We ran r²SCAN+rVV10 with HSE06 band edges on β-Lu2Si2O7(110) contacted by hexagonal WN(0001) (remark: this method failed a lab check: a barrier's change between two metals on one substrate) and found that its Φ_Bn is 2.06 eV and its Φ_Bp is 4.66 eV.
When P212121 Ag2SiO3(011) on Fm-3m PbSe(110) is calculated with r²SCAN+rVV10, the work of separation is 1.48 J/m², the closest atomic contact across the interface is 2.41 Å and the potential step due to the interface dipole is 0.03 eV.
When the monoclinic Nb6C5(110)/rhombohedral Bi2Se3(0001) interface is calculated with r²SCAN+rVV10, the closest atomic contact across the interface is 2.40 Å and the potential step due to the interface dipole is -1.71 eV.
We ran r²SCAN on crystalline Hf3WN4 deposited on a-HfO2, with 7 interfacial O atoms per nm² (remark: a learned potential made the glass; this method failed its lab check) and found that its WF_eff is 4.536 eV.
We ran dielectric-dependent PBE0 on the interface between a-Hf0.6Si0.4O2 and InP (remark: a learned potential made the glass; this method failed its lab check) and found that its theoretical E_g (insulator) is 7.373 eV.
When a ZrIr2/AlN(0001) Schottky junction is calculated with r²SCAN, the energy per unit interface area is 1.96 J/m².
We ran r²SCAN+rVV10 with HSE06 band edges on zinc-blende AlSb(100) contacted by cubic Ir(100) (remark: this method failed a lab check: a barrier's change between two metals on one substrate) and found that its Φ_Bn is 1.36 eV and its Φ_Bp is 0.19 eV.
We ran r²SCAN+rVV10 on a stack of two V2Te2O7F2 monolayers and found that its work of separation is 0.789 J/m², its shear-mode force constant per unit area is 78.8 GPa/nm and its interlayer distance between facing atomic planes is 0.312 Å.